DFT results

r2SCAN+U gives K₃Ag₂CrF₉ (#164) a 3p-projected electron count per K site in the occupied bands of 6.0, an occupied K 3p band center relative to the Fermi level of -12.87 eV, a 4d-projected electron count per Ag site in the occupied bands of 9.6, an occupied Ag 4d band center relative to the Fermi level of -2.39 eV, a 3d-projected electron count per Cr site in the occupied bands of 3.9 and an occupied Cr 3d band center relative to the Fermi level of -2.89 eV.
r2SCAN gives Hf₁₀Sn₇ (#162) a 5d-projected electron count per Hf site in the occupied bands of 3.1, an occupied Hf 5d band center relative to the Fermi level of -1.86 eV, a 5s-projected electron count per Sn site in the occupied bands of 1.3, an occupied Sn 5s band center relative to the Fermi level of -8.06 eV, a 5p-projected electron count per Sn site in the occupied bands of 3.0 and an occupied Sn 5p band center relative to the Fermi level of -2.96 eV.
r2SCAN gives La₂YCo₂B₂N₃ (#139) a 5d-projected electron count per La site in the occupied bands of 1.7, an occupied La 5d band center relative to the Fermi level of -3.16 eV, a 4f-projected electron count per La site in the occupied bands of 0.2, an occupied La 4f band center relative to the Fermi level of -2.29 eV, a 4d-projected electron count per Y site in the occupied bands of 1.4 and an occupied Y 4d band center relative to the Fermi level of -2.79 eV.
r2SCAN predicts that Pt₄Ag (#166) has a 5d-projected electron count per Pt site in the occupied bands of 9.0, an occupied Pt 5d band center relative to the Fermi level of -3.20 eV, a 4d-projected electron count per Ag site in the occupied bands of 9.8 and an occupied Ag 4d band center relative to the Fermi level of -4.49 eV.